With HSE06, we obtain for AgAlSnTe4 (space group I-4) a formation energy from the elements of -0.4 eV/atom.
With r2SCAN, we obtain for cubic La3AlO (space group Pm-3m) a formation energy from the elements of -1.5 eV/atom.
With r2SCAN, we obtain for PaZr (space group P4/mmm) a formation energy from the elements of 0.1 eV/atom.
Calculations on cubic calcium orthosilicate (space group Fd-3m) with HSE06 yield a formation energy from the elements of -2.9 eV/atom. In the lab, Ca2SiO4 (β (larnite), P21/c) shows a formation enthalpy of -2255 kJ/mol (298.15 K).
Calculations on cubic Sc4Co7Ge6 (space group Im-3m) with r2SCAN+rVV10 yield a formation energy from the elements of -0.6 eV/atom.
Calculations on Sr5Sn3 (space group I4/mcm) with PBEsol yield a formation energy from the elements of -0.7 eV/atom.
With r2SCAN, we obtain for Hf2Se (space group Pnnm) a formation energy from the elements of -0.8 eV/atom.
With r2SCAN+rVV10, we obtain for orthorhombic hafnium(IV) oxide (space group Pbcn) a formation energy from the elements of -3.8 eV/atom. In experiments on HfO2 (phase not stated), the formation enthalpy is -1113.7 kJ/mol.
With r2SCAN+U, we obtain for tetragonal Ba2Fe2As4O11 (space group I4/mcm) a formation energy from the elements of -2.0 eV/atom.
Calculations on tetragonal ordered Ga0.5Al0.5P (space group P-4m2) with B3LYP yield a formation energy from the elements of -0.8 eV/atom.
Calculations on CaIrO3 (space group Pnma) with r2SCAN yield a formation energy from the elements of -1.9 eV/atom.
With r2SCAN, we obtain for orthorhombic Y5Au2Si2 (space group Cmce) a formation energy from the elements of -0.8 eV/atom.
Calculations on orthorhombic silicon(II) sulfide (space group Pnma) (non-spin-polarized) with r2SCAN+D4 yield a formation energy from the elements of -0.3 eV/atom.
With r2SCAN, we obtain for rhombohedral magnesium metagermanate (space group R3c) a formation energy from the elements of -2.3 eV/atom. As measured, MgGeO3 (phase not stated) has a formation enthalpy of -1208.3 kJ/mol, or -2.5046 eV/atom (298 K).
With optB86b-vdW, we obtain for trigonal Tb2CI2 (space group P-3m1) a formation energy from the elements of -1.0 eV/atom.
With HSE06, we obtain for monoclinic Pb3TiO5 (space group P21) a formation energy from the elements of -1.8 eV/atom.
Calculations on trigonal BiSc3Te2 (space group P-3m1) with r2SCAN+rVV10 yield a formation energy from the elements of -1.2 eV/atom.
Calculations on monoclinic Na3Mg2SbS6 (space group C2/m) with HSE06 yield a formation energy from the elements of -1.1 eV/atom.
With r2SCAN, we obtain for orthorhombic ErZn2 (space group Imma) a formation energy from the elements of -0.5 eV/atom.
Calculations on monoclinic Th5As4Te (space group C2/m) with r2SCAN+rVV10 yield a formation energy from the elements of -1.5 eV/atom.
With r2SCAN, we obtain for tetragonal ordered Mg0.5Zn0.5Ga (space group P4/mmm) a formation energy from the elements of 0.0 eV/atom.
With PBE0, we obtain for tetragonal strontium gallium tantalate (space group I4/m) a formation energy from the elements of -2.9 eV/atom.
With r2SCAN, we obtain for monoclinic CaBi2Se4 (space group Pm) a formation energy from the elements of -0.9 eV/atom.
With r2SCAN+rVV10, we obtain for rhombohedral Li3Tb5Te8 (space group R-3m) a formation energy from the elements of -1.6 eV/atom.
Calculations on Cs2HgAsBr6 (space group Fm-3m) with r2SCAN+rVV10 yield a formation energy from the elements of -1.1 eV/atom.
Calculations on monoclinic Ag5InSn (space group C2/c) with r2SCAN yield a formation energy from the elements of 0.0 eV/atom.
With HSE06, we obtain for monoclinic Cu2HgGeTeS3 (space group Cm) a formation energy from the elements of -0.3 eV/atom.
With HSE06+D3, we obtain for orthorhombic indium(II) sulfide (space group Pnnm) a formation energy from the elements of -0.7 eV/atom. As measured, it has a formation enthalpy of -140.6 kJ/mol (298 K).
With r2SCAN+U, we obtain for triclinic Li4Ni3Ti3Nb2O16 (space group P1) a formation energy from the elements of -2.6 eV/atom.
Calculations on tetragonal CuIn3As2Se2 (space group P-4m2) with r2SCAN+rVV10 yield a formation energy from the elements of -0.4 eV/atom.
Calculations on CaSnF4 (space group P4/nmm) with r2SCAN yield a formation energy from the elements of -3.2 eV/atom.
Calculations on triclinic Na2HfSi2O7 (space group P-1) with r2SCAN yield a formation energy from the elements of -3.0 eV/atom.